1. YGa3 [P63/mmc]: DFT (r2SCAN) average volume per atom 19.2 Å³ per atom
2. BaGeO3 [C2/c]: DFT (r2SCAN) heat of formation -2.44 eV/atom
3. Sc4Bi2SbAs [P2/m]: r²SCAN+rVV10 Sb-site Vzz -0.34 ×10²¹ V/m², EFG asymmetry parameter η at the Sb site 0.34, magnitude of the Sb quadrupole coupling constant 4.49 MHz, highest pure quadrupole resonance frequency of antimony 1.32 MHz, As-site Vzz 0.52 ×10²¹ V/m², EFG asymmetry parameter η at the As site 0.76
4. Sc2VC3 [Pbam]: DFT (r2SCAN) second-order elastic constant C11 363 GPa, second-order elastic constant C12 83.8 GPa, second-order elastic constant C13 130 GPa, second-order elastic constant C22 365 GPa, second-order elastic constant C23 116 GPa, second-order elastic constant C33 317 GPa
5. NaLa2AlS5 [Cmc21]: r²SCAN shifted to the HSE06 gap RI (long-wavelength limit) 2.41, ε∞ 5.81, index of refraction at 589 nm 2.55, long-wavelength birefringence 0.049, Δn at 589 nm 0.050, photon energy at which the direct absorption coefficient reaches 1 μm⁻¹ 2.69 eV
6. Cs2ZnNiF6 [R-3m]: r²SCAN+U shifted to the HSE06 gap photon energy at which the direct absorption coefficient reaches 1 μm⁻¹ 6.42 eV, computed offset of the absorption onset above the band gap 0.19 eV, photon energy at which the direct absorption coefficient reaches 10 μm⁻¹ 7.39 eV, α at 589 nm (direct transitions only) 0.00 per μm, ideal solar conversion efficiency of a 0.5 micron thick PV cell without phonon-assisted absorption 0.0 %
7. Ba6Zn5Ga [Cmmm]: DFT (r2SCAN) L* (CIELAB colour) 83, redness (a*) -2, CIE b* -3, CIELAB chroma 4
8. SrYAuTe3 [P21/m]: r²SCAN+rVV10 shifted to the HSE06 gap RI (long-wavelength limit) 2.97, ε∞ 8.84, index of refraction at 589 nm 3.44, long-wavelength birefringence 0.096, Δn at 589 nm 0.213, photon energy at which the direct absorption coefficient reaches 1 μm⁻¹ 1.10 eV
9. PaNbMoO6 [P-31c]: r²SCAN+U shifted to the HSE06 gap RI (long-wavelength limit) 2.57, ε∞ 6.61, index of refraction at 589 nm 2.40, long-wavelength birefringence 0.447, Δn at 589 nm 0.676, photon energy at which the direct absorption coefficient reaches 1 μm⁻¹ 1.12 eV
10. KSr3IrO6 [R-3c]: DFT (r2SCAN) net magnetization 0.00 μB/atom
11. AgPdRhO4 [Imma]: DFT (r2SCAN) heat of formation -0.62 eV/atom
12. La5RuZn2 [Pbam]: DFT (r2SCAN) Fermi-level density of states 1.01 per eV per atom
13. CaScCu2Si2 [P-3m1]: DFT (r2SCAN) ħω_p (intraband, unscreened) 3.62 eV, minimum principal-axis bare plasma energy ħω_p,min 3.03 eV, lowest-energy plasmon 14.78 eV, solar absorptance αs (opaque) 51 %, T_vis of a 10 nm film 26 %, bandwidth of hyperbolic dispersion 0.12 eV
14. Y6AsP3Se2 [C2/m]: DFT (r2SCAN) ε1 at 633 nm 6.9, absorptive part ε2 of the complex permittivity for 633 nm light 3.2
15. Pd4Cu5As [C2/m]: DFT (r2SCAN) Fermi-level density of states 0.33 per eV per atom
16. Ta2Ru3Sn2 [R3m]: DFT (r2SCAN) B/G ratio 2.12, compressional wave velocity 5.33 km/s, transverse wave speed cT 2.87 km/s, average sound velocity 3.20 km/s, Debye temperature θD 368 K, glass limit of κ_lat 0.92 W m⁻¹ K⁻¹
17. Sr2Zn4In3Al [P-4m2]: DFT (r2SCAN) ε1 at 633 nm -3.5, absorptive part ε2 of the complex permittivity for 633 nm light 23
18. RbK2VSe4 [I-42m]: r²SCAN+rVV10 electron DOS mass mde 1.5 mₑ, Nc at 300 K 4.6e+19 cm^-3, energy separation to the next conduction band 0.00 eV, hole effective mass 1.2 mₑ, effective hole mass for density of states calculations 1.2 mₑ, effective density of states for holes at T = 300 K 3.4e+19 cm^-3
19. Sr3Cr2MoO9 [P-3m1]: r²SCAN+U average volume per atom 11.9 Å³ per atom
20. AgInSnS4 [Imma]: DFT (r2SCAN) Sn-site Vzz -4.27 ×10²¹ V/m², EFG asymmetry parameter η at the Sn site 0.57
21. CaCr2O6 [C2/m]: r²SCAN+U electron effective mass along b 1.8 mₑ, effective mass of electrons along the crystallographic a axis 38 mₑ
22. Cs3KCd2Pb2 [Pm]: r²SCAN shifted to the HSE06 gap refractive index at 589 nm in a direction 3° from the a axis 3.03, refractive index at 589 nm approximately along c* 3.68, real part of the refractive index for E ∥ b at 589 nm 3.98
23. Ni3Cr2Sb(PO4)6 [R3]: r²SCAN+U logarithmic derivative of the magnetic moment with respect to volume 0.57, incompressibility K 142 GPa
24. Ti3Mo2Pd [P4/mmm]: DFT (r2SCAN) reflectance at 450 nm 51 %, reflectance at 550 nm 59 %, reflectance at 633 nm 60 %, reflectance at 650 nm 61 %
25. Cs4AtCl3 [Cmmm]: r²SCAN+rVV10 effective mass of electrons along the crystallographic a axis 0.38 mₑ, electron effective mass along b 0.39 mₑ, electron effective mass me* along the c direction 0.39 mₑ
26. ScNb2 [I4/mmm]: DFT (r2SCAN) bulk modulus B 104 GPa
27. Ni(BrO4)2·6H2O [P-3]: r²SCAN+rVV10 B/G ratio 2.55, compressional wave velocity 3.63 km/s, transverse wave speed cT 1.84 km/s, average sound velocity 2.07 km/s, Debye temperature θD 296 K, glass limit of κ_lat 0.94 W m⁻¹ K⁻¹
28. LaScNi4Ga2 [P-6m2]: DFT (r2SCAN) 5d orbital population per La atom (occupied states) 2.2, normalized first moment of the occupied La 5d projected density of states about EF -2.32 eV, 4f orbital population per La atom (occupied states) 0.2, normalized first moment of the occupied La 4f projected density of states about EF -1.64 eV, 3d orbital population per Sc atom (occupied states) 1.9, normalized first moment of the occupied Sc 3d projected density of states about EF -2.35 eV
29. C3H5N9O3 [P21]: r²SCAN+rVV10 energy spacing of the two uppermost valence bands 0.00 eV
30. K2Pt(SH)6 [P-3]: r²SCAN+rVV10 K-site Vzz 0.59 ×10²¹ V/m², EFG asymmetry parameter η at the K site 0.00, magnitude of the K quadrupole coupling constant 0.855 MHz, highest pure quadrupole resonance frequency of potassium 0.427 MHz, H-site Vzz 2.04 ×10²¹ V/m², EFG asymmetry parameter η at the H site 0.10
31. LaMgPd2In4 [Amm2]: DFT (r2SCAN) bandwidth of hyperbolic dispersion 0.00 eV, mean interband ε″ (800–2500 nm) 43
32. ScMgGa2 [Cmcm]: DFT (r2SCAN) ε1 at 633 nm 0.43, absorptive part ε2 of the complex permittivity for 633 nm light 22